First-principles data

amorphous SiO2 with a surface OH density of 4.1 nm⁻², band of the rock of CH3 bonded to Si (the highest in wavenumber of 3 such; 3 modes per cell) at the reacting site after the step O-H* + SiMe3(OEt) → O-SiMe3* + EtOH, in-plane cell area of 1.5 nm²
functional: PBEsol
remark: not checked against measurements; one small patch, and a learned potential made the glass; the product may have lower forms
IR intensity per cell with the field normal to the surface: 83 km/mol

MoBr4 (g) + 2 CH3CH2OH (g) = Mo (s) + 2 CH3CHO (g) + 4 HBr (g)
functional: r2SCAN+rVV10//rev-vdW-DF2
remark: this method missed its lab check, putting depositions too far uphill
reaction energy (electronic): 3.28 eV
thermodynamic driving force as ΔG of reaction at 200 °C, each gas at 1 bar: 0.82 eV
thermodynamic driving force as ΔG of reaction at 300 °C, each gas at 1 bar: 0.42 eV
thermodynamic driving force as ΔG of reaction at 400 °C, each gas at 1 bar: 0.02 eV